Calculated properties

crystal & symmetry & theory & result \\
\hline
TlTe$_2$ & C2/m, No. 12 & GGA-PBEsol & cell volume per atom 32.6 Å³/atom \\
AlGa & R$\bar{3}$m, No. 166 & r²SCAN & lattice parameter a 2.930 Å; density 4.848 g/cm3; nearest-neighbor distance averaged over all atoms 2.797 Å; d$_{min}$(Ga–first shell) 2.797 Å; longest Ga bond length in the first coordination shell 2.930 Å \\